Hg₃SeS₂ [Cc] by HSE06 -> calculated E_g (direct) 0.17 eV